DFT results

DFT (r2SCAN) run on Pd7InSi2 (space group No. 139) finished: d_NN(Pd–Si) = 2.41 Å, d_NN(Pd–In) = 2.81 Å
r²SCAN+rVV10 run on Pb2HgI4 (space group No. 166) finished: d_NN(Pb–I) = 3.23 Å, d_NN(Hg–I) = 3.86 Å
r²SCAN+U run on Ag2CuF4 (space group Cmmm) finished: d_NN(Cu–F) = 1.93 Å, d_NN(Ag–F) = 2.38 Å
r²SCAN+rVV10 run on Rb3Y3PuS8 (space group No. 166) finished: d_NN(Pu–S) = 2.71 Å, d_NN(Y–S) = 2.75 Å, d_NN(Rb–S) = 3.32 Å